Calculated properties

Compound & Case & Functional & Remark & R(Si-O) in the transition-state geometry, new bond [Å] & R(N-Zn) in the transition-state geometry, new bond [Å] & R(Si-N) in the transition-state geometry, bond broken [Å] & Minimum possible magnitude of the imaginary frequency at the saddle point [cm-1] \\
\hline
bare (10-10) surface of wurtzite ZnO & reaction SiH(NMe2)3 → SiH(NMe2)2* + NMe2* (dissociative adsorption), 1.34 nm² surface cell & r²SCAN+rVV10 & crowded by its periodic images; the saddle may be that of another motion & 1.64 & 1.94 & 2.98 & 54 \\